First-principles data

| Formula | Space group | System | Method | Remark | Formation energy [eV] |
|---|---|---|---|---|---|
| Ga4P3As | R3m | neutral P-on-As antisite (site 1 of 2), 48-atom cell, from the pure elements | r2SCAN+rVV10 | - | -0.21 |
| Ni5Ga6 | C2/m | neutral O interstitial, 33-atom cell, Ni-rich | r2SCAN+rVV10 | - | 0.34 |
| InHg10Ba3 | C2/m | neutral In-on-Hg antisite (11-fold site), 28-atom cell, from the pure elements | GGA-PBEsol | - | 0.01 |
| Zn4WHf | F-43m | neutral W-on-Hf antisite, 24-atom cell, from the pure elements | GGA-PBEsol | - | 1.08 |
| Al2In5PAs6 | I-4m2 | neutral In-on-As antisite (site 1 of 3), 28-atom cell, from the pure elements | HSE | doubtful: it includes the strain energy of another functional's geometry | 3.08 |
| In8P4As3Sb | P3m1 | neutral Sb-on-P antisite (site 3 of 4), 48-atom cell, from the pure elements | LDA | doubtful: it includes the strain energy of another functional's geometry | 0.07 |
| ordered Ta0.8Nb0.2 | I4/m | neutral missing Nb atom, 25-atom cell, Nb-rich | r²SCAN | - | 3.14 |
| Sr2AuAg3Al4 | P-4m2 | neutral Al vacancy (site 1 of 3), 30-atom cell, from the pure elements | PET-MAD-S 1.6 (machine-learned potential) | - | 1.09 |
| KCsS | P4/nmm | neutral O interstitial, 24-atom cell, from the pure elements | r2SCAN+D3(BJ)-ATM | - | -1.40 |
| Ba2LaFe3O9 | P-3m1 | neutral Fe vacancy (site 1 of 2), 45-atom cell, from the pure elements | HSE | doubtful: it includes the strain energy of another functional's geometry | 5.93 |
| NbSiC2 | Pmn21 | neutral missing C atom (next to 3 Nb and 1 Si), 32-atom cell, from the pure elements | optB88-vdW | doubtful: it includes the strain energy of another functional's geometry | 0.95 |
| Cs2BaSn2Te4 | C2/m | neutral Cs vacancy, 27-atom cell, from the pure elements | r²SCAN | - | 2.73 |
| ZnAgPd2 | Fm-3m | neutral Pd-on-Ag antisite, 32-atom cell, from the pure elements | GGA-PBEsol | - | 0.09 |
| Ag5Pt3 | P4/mmm | neutral missing Pt atom (next to 4 Ag and 8 Pt), 32-atom cell, Pt-rich | LDA | doubtful: it includes the strain energy of another functional's geometry | 1.52 |
| Fe2K2Rb4O5 | Cm | neutral missing O atom (site 3 of 3), 26-atom cell, from the pure elements | GGA-PBEsol | doubtful | 4.73 |
| TiS2I2 | C2/m | neutral missing S atom (site 1 of 2), 30-atom cell, from the pure elements | vdW-DF-cx | doubtful: it includes the strain energy of another functional's geometry | 0.46 |
| BiAuLa | P63/mmc | neutral missing Bi atom, 36-atom cell, from the pure elements | r²SCAN | - | 2.67 |
| RhIr4 | R-3m | neutral O interstitial, 35-atom cell, Rh-rich | GGA-PBEsol | - | 1.73 |
| Nb3Ti5C4 | Cm | neutral B interstitial, 24-atom cell, from the pure elements | r²SCAN | - | -1.17 |
| ScLa3O6 | R-3 | neutral missing O atom (next to 1 Sc), 40-atom cell, from the pure elements | SOGGA | doubtful: it includes the strain energy of another functional's geometry | 6.58 |
| Ag4InBi | F-43m | neutral Bi-on-Ag antisite, 24-atom cell, from the pure elements | PET-OMAD-S (machine-learned potential) | - | 0.50 |
| Ga7AuLa2 | P-4m2 | neutral C interstitial, 30-atom cell, from the pure elements | HSE | doubtful: it includes the strain energy of another functional's geometry | 2.74 |
| Ni4TiHf2Ge4 | Immm | neutral Ge-on-Ni antisite, 33-atom cell, from the pure elements | GGA-PBEsol | - | 2.27 |
| Ga3BNP3 | Amm2 | neutral B-on-P antisite (next to 2 B), 32-atom cell, from the pure elements | r2SCAN+rVV10+SOC | doubtful: it includes the strain energy of another functional's geometry | 3.40 |
| α-Gd2NCl3 | - | neutral missing Cl atom (4-fold site), 24-atom cell, from the pure elements | GGA-PBEsol | - | 3.93 |
| La2VPt3Si4 | P-4m2 | neutral Si-on-Pt antisite (5-fold site), 30-atom cell, from the pure elements | HSE | doubtful: it includes the strain energy of another functional's geometry | 1.86 |
| Bi2La6AsTe3 | P-1 | neutral missing La atom (next to 1 As, 2 Bi and 3 Te), 36-atom cell, from the pure elements | PET-MAD-S 1.6 (machine-learned potential) | - | 2.56 |
| CuSr | Pnma | neutral Sr self-interstitial, 32-atom cell, Sr-rich | r2SCAN+SOC | doubtful: it includes the strain energy of another functional's geometry | 2.03 |
| Pd3Sb2S2 | I213 | neutral B interstitial, 28-atom cell, from the pure elements | HSE | doubtful: it includes the strain energy of another functional's geometry | 1.81 |
| Ga5InP2As4 | Cm | neutral In-on-Ga antisite (site 2 of 5), 36-atom cell, from the pure elements | GGA-PBEsol | - | 0.37 |
| Pt5CuP | P4/mmm | neutral N interstitial, 28-atom cell, from the pure elements | GGA-PBEsol | - | 2.07 |
| TaMo2VS8 | Pmm2 | neutral missing Mo atom (site 1 of 2), 24-atom cell, from the pure elements | r2SCAN+D3(BJ) | - | 5.28 |